DFT results

1. CdNa2Se2 in Ibam: r2SCAN+rVV10 density 4.10 g/cm³, cohesive energy 2.83 eV/atom
2. SrIn2O4 in Fd-3m: a calculation of effective masses (r2SCAN on HSE06's structure, without spin-orbit coupling) mean hole mass 4.44 mₑ, density-of-states mass of the electrons 0.31 mₑ, electron mass in the lightest direction 0.31 mₑ, electron mass in the heaviest direction 0.31 mₑ, electrons' distance to the next band at their edge 3.87 eV, density-of-states mass of the holes 16.37 mₑ